Calculations on a Ge atom occupying a Si lattice site in trigonal Cu1 Pt2 Si2 Sr1 (space group P-3m1) (1/8 substitution) with r2SCAN meta-GGA yield a unit-cell edge length a of 4.172 Å, a lattice parameter c of 7.280 Å, an average distance from the dopant site to its 7 nearest neighbors of 2.675 Å and a volume change per atom of 0.588 %.

Calculations on a Bi atom occupying a Te lattice site (site 2 of 4) in monoclinic Cd4 S1 Te4 Zn1 (space group Cm) (1/12 substitution) with r2SCAN meta-GGA yield a unit-cell edge length a of 7.748 Å, a cell parameter along the b axis of 4.473 Å, a lattice parameter c of 18.63 Å, an average distance from the dopant site to its 4 nearest neighbors of 2.750 Å and a volume change per atom of 0.513 %.

With r2SCAN meta-GGA, we obtain for Sn substituting for Si (next to 2 Fe and 7 Zr) in Zr3Fe2Si3 (space group Cmcm) (1 in 18) a unit-cell edge length a of 3.872 Å, a cell parameter along the b axis of 10.01 Å, a lattice parameter c of 13.00 Å, an average distance from the dopant site to its 9 nearest neighbors of 2.850 Å and a volume change per atom of 1.235 %.

Calculations on a Ga atom occupying a Ta lattice site in 1T-TaS$_{2}$ (1/9 substitution) with r2SCAN+D3(BJ) yield a unit-cell edge length a of 3.401 Å, a lattice parameter c of 5.843 Å, an average distance from the dopant site to its 6 nearest neighbors of 2.442 Å and a volume change per atom of 0.809 %.

Calculations on a P atom occupying a Sb lattice site in tetragonal Al5 As1 Sb4 (space group I-4) (1/16 substitution) with r2SCAN meta-GGA yield a unit-cell edge length a of 9.543 Å, a lattice parameter c of 6.040 Å, an average distance from the dopant site to its 4 nearest neighbors of 2.435 Å and a volume change per atom of -1.792 %.

With r2SCAN meta-GGA, we obtain for orthorhombic Au1 C1 Zr3 (space group Cmcm) a unit-cell edge length a of 3.396 Å, a cell parameter along the b axis of 11.76 Å and a lattice parameter c of 9.095 Å.

Calculations on a Na atom occupying a Zr lattice site in AlB2-type ZrB$_{2}$ (space group P6/mmm) (12.5% Na substitution) with r2SCAN meta-GGA yield a unit-cell edge length a of 3.163 Å, a lattice parameter c of 3.576 Å, an average distance from the dopant site to its 12 nearest neighbors of 2.569 Å and a volume change per atom of 0.355 %.

Calculations on a S atom occupying a Te lattice site (next to 1 Bi and 5 Sn) in tetragonal Bi1 Sn4 Te5 (space group I4/m) (1/15 substitution) with r2SCAN meta-GGA yield a unit-cell edge length a of 10.11 Å, a lattice parameter c of 6.362 Å, an average distance from the dopant site to its 6 nearest neighbors of 3.040 Å and a volume change per atom of -0.330 %.